DFT results

formula & system & theory & remark & P_ionic from formal oxidation states [μC/cm2] \\
\hline
rutile TiO2 with 1 Lu_Ti and 1 H_i per 16-f.u. cell & minimum-energy configuration among those examined, no residual stress, sp. gr. P1, rutile parent-cell axes (a ≤ b) & r2SCAN+rVV10 & not checked against measurements; the rutile cell can't hold a distortion that may lower it; the cell is polar, so this may be a frozen ferroelectric's response; undoped rutile TiO2 comes out much too soft; includes local shifts around the defects & 6.2 \\
rutile TiO2 supercell (16 formula units) with 1 Bi and 1 Ta substituting for Ti atoms & minimum-energy configuration among those examined, no residual stress, sp. gr. P1, rutile parent-cell axes (a ≤ b) & DFT-PBEsol & not checked against measurements; the rutile cell can't hold a distortion that may lower it; functionals disagree on how polar it is; the cell is polar, so this may be a frozen ferroelectric's response; undoped rutile TiO2 comes out much too soft; includes local shifts around the defects & 7.8 \\
perovskite modification of PbTiO3 & epitaxial (111) film, misfit strain -2%, P1 symmetry, a ≤ b ≤ c in pseudocubic notation & DFT-PBEsol & not checked against measurements; functionals give different space groups; the cell is polar, so this may be a frozen ferroelectric's response & 44.6 \\
rutile TiO2 with 1 Ti replaced by In and 1 O by Cl in a supercell of 16 formula units & most stable ordering identified (Cm), optimized at zero stress, undistorted rutile axes labeled so that a ≤ b & r2SCAN+rVV10 & not checked against measurements; the rutile cell can't hold a distortion that may lower it; the cell is polar, so this may be a frozen ferroelectric's response; undoped rutile TiO2 comes out much too soft; includes local shifts around the defects & 6.5 \\